First-principles data

r2SCAN+rVV10 gives a (261)-oriented surface of rubidium cerium gadolinium sulfide Rb5Ce2GdS8 [No. 12] an ionization potential of 4.35 eV. r2SCAN+rVV10 gives a (10-1)-oriented surface of sodium zirconium tin telluride Na2ZrSnTe4 [No. 13] an ionization potential of 4.38 eV. r2SCAN+rVV10 gives a (151)-oriented ordered NaIn0.4Ga0.6O2 surface [No. 12] an ionization potential of 5.26 eV. r2SCAN meta-GGA predicts that a (01-12)-oriented surface of thallium yttrium protactinium oxide TlY2Pa3O12 [No. 164] has an ionization potential of 6.68 eV. r2SCAN meta-GGA predicts that a (021)-oriented surface of cesium silver bismuth fluoride CsAg7Bi8F32 [No. 71] has an ionization potential of 6.19 eV. r2SCAN+rVV10 gives a (001)-oriented surface of strontium platinum oxide Sr2PtO3 [No. 44] an ionization potential of 2.49 eV. r2SCAN meta-GGA gives the (0001) surface of AgTaW3S8 [P63/mmc] an ionization potential of 4.44 eV. r2SCAN meta-GGA predicts that a (110)-oriented NaAgBeSiS4 surface [No. 20] has an ionization potential of 6.17 eV. r2SCAN meta-GGA predicts that a (11-20)-oriented surface of strontium calcium zirconium oxide Sr3CaZrO6 [No. 167] has an ionization potential of 4.02 eV. r2SCAN meta-GGA predicts that a (001)-oriented surface of Te2O5 (ditellurium pentoxide) [No. 4] has an ionization potential of 7.45 eV. r2SCAN+rVV10 gives the (001) surface of HgZnBiI [Pmma] an ionization potential of 5.00 eV. r2SCAN meta-GGA predicts that a (100)-oriented surface of SrCaSiO4 (calcium strontium orthosilicate) [No. 62] has an ionization potential of 3.91 eV.